{"compound": "chalcopyrite copper thiogallate", "system": "under biaxial strain of -2.4% in the (110) plane", "method": "HSE", "calculated energy band gap [eV]": 2.3, "experiment": "unstrained CuGaS2 (I-42d): band gap = 2.4 eV"}
{"compound": "elemental nitrogen", "space_group": "Cmcm, no. 63", "system": "P = 1.5 GPa", "method": "HSE06+D3", "volume [A^3/atom]": 17}
{"compound": "NbVPt6", "space_group": "P4/mmm", "method": "GGA-PBEsol", "mass density [g/cm^3]": 18.16, "average nearest-neighbour interatomic distance [Å]": 2.767, "a-axis lattice constant [Å]": 3.921, "unit-cell parameter c [Å]": 7.819, "mean bond length between the V site and its 12 nearest neighbours [Å]": 2.768}
{"compound": "La4AgS7", "space_group": "C2/m", "system": "+2.4% biaxial strain in the (010) plane", "method": "PET-OMat-S (machine-learned potential)", "volume [A^3/atom]": 26}